Simulation summary

formula & system & functional & remark & log10 of the rate constant for desorption in s⁻¹ at 200 °C & log10 of the rate constant for desorption in s⁻¹ at 300 °C & log10 of the rate constant for desorption in s⁻¹ at 400 °C \\
\hline
cyclo[CH2CH2CH2CH2CH2CH2CHCH] adsorbed on Si-terminated IrSi(011) (axes b < a < c) & - & detailed balance with unit sticking on r2SCAN+rVV10//rev-vdW-DF2 & the same calculation in rev-vdW-DF2 missed its lab check on binding energies & 0.7 & 3.8 & 5.9 \\
CH2NH adsorbed on Al-terminated RuAl(100) & - & detailed balance with unit sticking on RPBE//rev-vdW-DF2 & the same calculation in rev-vdW-DF2 missed its lab check on binding energies & 5.6 & 7.7 & 9.1 \\
cyclo[C(CHCH₃)CHCHCHCH] surface species on iridium (111) & - & detailed balance with unit sticking on rev-vdW-DF2 & this method missed its lab check on binding energies & -19.0 & -12.3 & -7.5 \\
CHCOH adsorbed on Rh(111) & - & detailed balance with unit sticking on RPBE//rev-vdW-DF2 & the same calculation in rev-vdW-DF2 missed its lab check on binding energies & -9.2 & -4.5 & -1.2 \\
chd ligand (1,3-cyclohexadiene) bound to the Ru(10-15) surface & chd: 1,3-cyclohexadiene & detailed balance with unit sticking on optB88-vdW//rev-vdW-DF2 & the same calculation in rev-vdW-DF2 missed its lab check on binding energies & -13.6 & -8.1 & -4.4 \\
Al/Ir-terminated IrAl(110) with adsorbed AlH₂F & - & detailed balance with unit sticking on RPBE//rev-vdW-DF2 & the same calculation in rev-vdW-DF2 missed its lab check on binding energies; a bond is so stretched that an adsorbate may be little more than its pieces & -15.5 & -10.0 & -6.1 \\
Si-terminated hexagonal MoSi₂(10-11) with adsorbed H₂ & - & detailed balance with unit sticking on rev-vdW-DF2 & this method missed its lab check on binding energies & 11.3 & 11.3 & 11.2 \\
SiCl₄(ads) on TiSi₂(021) (C49 structure, Si termination, a < c < b) & - & detailed balance with unit sticking on r2SCAN+rVV10//rev-vdW-DF2 & the same calculation in rev-vdW-DF2 missed its lab check on binding energies & 12.5 & 12.9 & 13.2 \\
Al/Sc-terminated Al₃Sc(111) with adsorbed CH₄ & - & detailed balance with unit sticking on optB88-vdW//rev-vdW-DF2 & the same calculation in rev-vdW-DF2 missed its lab check on binding energies & 11.2 & 11.5 & 11.6 \\
PhEt adsorbed on Mo(110) & PhEt: ethylbenzene & detailed balance with unit sticking on rev-vdW-DF2 & this method missed its lab check on binding energies & -10.4 & -5.4 & -2.0 \\
C₆H₆ on β-Mo₂N(001) with both Mo and N atoms in the terminating layer & - & detailed balance with unit sticking on r2SCAN+rVV10//rev-vdW-DF2 & the same calculation in rev-vdW-DF2 missed its lab check on binding energies & -13.4 & -8.1 & -4.4 \\
W(110) with adsorbed WCl₆ & - & detailed balance with unit sticking on RPBE//rev-vdW-DF2 & the same calculation in rev-vdW-DF2 missed its lab check on binding energies; some starts fell apart, so it may be short-lived & -1.0 & 1.9 & 3.8 \\